SnO2(100)/KCl(100) interface; r2SCAN+rVV10 with HSE06 band edges; ΔE_v (SnO2 relative to KCl) -0.281 eV; ΔE_c (SnO2 relative to KCl) -4.02 eV
LaS(100)/CaCN2(01-12); r2SCAN+rVV10 (remark: this method failed a lab check: work of separation); work per unit area to separate the interface into two free surfaces 0.579 J m-2
GaAs/Ga0.875In0.125As heterojunction, (001) orientation, at the in-plane lattice constant of In0.125Al0.875As; HSE06 with spin–orbit coupling; ΔE_c (Ga0.875In0.125As relative to GaAs) -0.136 eV; ΔE_v (GaAs relative to Ga0.875In0.125As) 0.0200 eV; theoretical energy gap of GaAs 1.14 eV; theoretical energy gap of Ga0.875In0.125As 1.02 eV
Si0.8125Ge0.1875/Ge on Si0.25Ge0.75(001); HSE06 with spin–orbit coupling; ΔE_c (Ge relative to Si0.8125Ge0.1875) 0.581 eV; ΔE_v (Si0.8125Ge0.1875 relative to Ge) -0.562 eV; theoretical energy gap of Si0.8125Ge0.1875 0.684 eV; theoretical energy gap of Ge 0.704 eV
P63/mmc Zn(0001) on P42/mnm TaO2(100), fit 3; r2SCAN+rVV10; work per unit area to separate the interface into two free surfaces 0.420 J m-2; minimum distance across the interface d_min 2.03 angstrom; contact potential difference Φ(Zn) − Φ(TaO2) -0.245 eV
interface between Sc3Al and amorphous HfO2; r2SCAN with HSE06 band edges (remark: a learned potential made the glass; doubtful); p-type Schottky barrier height 4.50 eV
Ca-terminated CaSnO3(010) covered by Pd(111); r2SCAN+rVV10 with HSE06 band edges; n-type Schottky barrier height 1.17 eV
SnSb2Te4/GaSe heterobilayer; HSE06 with r2SCAN's spin-orbit shift; theoretical energy gap of GaSe 2.98 eV; theoretical energy gap of SnSb2Te4 0.585 eV
Ti5Se4(110)/Au(100), fit 4; r2SCAN+rVV10; work per unit area to separate the interface into two free surfaces 1.45 J m-2; minimum distance across the interface d_min 2.60 angstrom; contact potential difference Φ(Ti5Se4) − Φ(Au) -1.57 eV
InP(110)/CaZn2As2(10-11), fit 3; r2SCAN+rVV10; work per unit area to separate the interface into two free surfaces 0.555 J m-2; minimum distance across the interface d_min 2.35 angstrom; interface dipole Δ 0.733 eV
AgScO2(01-12)/BaSnO3(100) interface; r2SCAN+rVV10 with HSE06 band edges; ΔE_v (AgScO2 relative to BaSnO3) 1.10 eV; ΔE_c (AgScO2 relative to BaSnO3) 2.04 eV
Fm-3m BaO(100) on Pbam Bi2Al4O9(001); r2SCAN+rVV10 with HSE06 band edges; ΔE_v (BaO relative to Bi2Al4O9) 0.0815 eV; ΔE_c (BaO relative to Bi2Al4O9) -0.551 eV